Simulation summary

Crystal	Symmetry	Method	Theoretical bandgap [eV]
ZrTiSi$_2$ (zirconium titanium silicide)	Pmn2$_1$	r2SCAN	0.00